compound & symmetry & system & functional & remark & result \\
\hline
surface reaction CHCCH_ads → CHC_ads + CH_ads at the N/Ti-terminated (100) surface of TiN & - & - & harmonic transition-state theory on rev-vdW-DF2 & this method missed its lab check on barriers & log10 of the forward rate coefficient in s⁻¹ at 200 °C -8.4; log10 of the forward rate coefficient in s⁻¹ at 300 °C -4.6; log10 of the forward rate coefficient in s⁻¹ at 400 °C -1.9; log10 of the reverse rate coefficient in s⁻¹ per surface site at 300 °C, for unit coverages of the reacting species 5.4 \\
In-Zn-O in the amorphous phase (In:Zn at. ratio 1:1) & - & O atom (bonded to 4 Zn; 3.41 Å from the defect) at interstitial H (charge +1; as a hydroxyl; nearest metals Zn at 2.4 Å, In at 2.5 Å, Zn at 2.6 Å, In at 2.6 Å and In at 2.7 Å) & LAK on r2SCAN geometries & such values missed their lab check; a learned potential made the glass & ¹⁷O NMR quadrupolar coupling parameter C_Q 2.47 MHz \\
the gas-phase reaction NbOCl3 → NbCl3 + O & - & - & CCSD(T)//PBE0-D3(BJ) & not checked against measurements & reaction enthalpy at 298 K 734.7 kJ mol⁻¹ \\
B at the symmetric (11-21)[1-100] tilt GB in Ru (hcp) & - & solute in interstitial positions, 1.19 per nm² of boundary area & DFT (r2SCAN) & - & shortest B–Ru interatomic distance 1.96 Å; Q_Bader of solute B -0.06 e; GB expansion along the plane normal, referenced to the clean GB 0.07 Å \\
Cl-Si(100) surface (2×1, 1 Cl on each dimer atom) & - & etch step (*Si)2(*SiCl)Si• + NF3(g) → (*Si)2(*SiCl)SiF + NF2(g) (the dangling bond taking F from NF3), simulation cell of 1.18 nm² & r2SCAN+rVV10 & its k-points omit Γ, so the gap may be too wide & highest occupied orbital energy of the initial slab on the absolute vacuum scale -6.07 eV; E_LUMO (slab, before reaction, vs. vacuum) -4.94 eV; vacuum-referenced energy of the slab's highest occupied state after reaction and desorption of any volatile product -6.27 eV \\
gas-phase dissociative electron attachment e⁻ + ZnEt(NMe2) → Zn(NMe2) + C2H5⁻ & - & - & ωB97M-V//ωB97X-D3(BJ) & not checked against measurements & thermochemical onset at 0 K 3.23 eV \\
a-InGaZnO (In:Ga:Zn = 1:3:2) & - & In atom (bonded to 4 O and 2 H; to 5 O without the defect; 1.83 Å from the defect) at an O vacancy holding two H (charge 0; as two H on metals; the missing O was bonded to 2 In and 1 Ga; nearest metals In at 1.8 Å, Ga at 1.8 Å, In at 2.3 Å, Ga at 3.1 Å and Ga at 3.2 Å) & DFT (r2SCAN) & such values missed their lab check, which had only other elements; a learned potential made the glass & ¹¹⁵In NMR quadrupolar coupling parameter C_Q 258 MHz; quadrupole asymmetry parameter η 0.67 \\
amorphous-phase Si4O5N2 & - & one N2 molecule & rev-vdW-DF2 on r2SCAN+rVV10 geometries & not checked against measurements; a learned potential made the glass & energy barrier for permeation from the gas phase to the highest saddle point on the most favourable path through the glass, median across 5 simulation cells 1.75 eV; activation energy for diffusion, from the most stable site to the top of the easiest path through the glass (median of 5 cells) 1.99 eV \\
a-InGaZnO (In:Ga:Zn = 4:1:1) & - & O atom (neighbours Ga at 1.93 Å (which has 4 O), In at 2.07 Å (4 O), In at 2.27 Å (6 O), In at 2.51 Å (6 O); 3.47 Å from the defect) at an O vacancy (charge +1; the missing O was bonded to 3 In and 2 Zn; nearest metals In at 2.4 Å, Zn at 2.4 Å, In at 2.5 Å, Zn at 2.5 Å and In at 2.6 Å) & LAK on r2SCAN geometries & a learned potential made the glass; it may ionize in a larger cell; this form is never the stable one in HSE06 & s-orbital spin population in the atom's PAW sphere 0.005 electrons; p-orbital spin population in the atom's PAW sphere 0.053 electrons \\
gas-phase reaction W(NEtMe)5 → W(NEtMe)4 + NEtMe & - & - & a collision-limit estimate on ωB97M(2)//PBE0-D3(BJ) & not checked against measurements & log10 of the upper limit to the high-pressure-limit rate constant (s⁻¹) at 200 °C 0.1; log10 of the upper limit to the high-pressure-limit rate constant (s⁻¹) at 300 °C 3.7; log10 of the upper limit to the high-pressure-limit rate constant (s⁻¹) at 400 °C 6.1 \\
quartz (silica) & P3221, no. 154 & carbon–fluorine defect pair (C_O–F_i), charge +1, C1 symmetry, atom: the defect's F, with 1 C as neighbours & DFT (r2SCAN) & - & largest eigenvalue of the on-site force-constant matrix (all other atoms held fixed) 53.2 eV/Å²; self-force constant along the middle principal axis with the rest of the lattice frozen 5.90 eV/Å²; on-site force constant along the softest direction (all other atoms fixed) 2.37 eV/Å² \\
H-free a-SiO_xC_y with 9 at.% C (cell composition Si42C10O64) & - & reaction Si-O + H2O → Si-OH + H-O of one molecule with one Si-O bond, local geometry of one site selected for a low transition state: Si–O 1.67 Å, Si–O–Si 133°, 4 O nearest neighbours at the attacked Si, 2 Si at the leaving O & transition-state theory on r2SCAN+rVV10 & not checked against measurements; the glass is a bond-switching model; other bonds change too; may be several orders of magnitude too high; no tunnelling or back reaction & log10 per-bond rate (s⁻¹, equilibrated with 1 bar of gas, 25 °C) 2.7 \\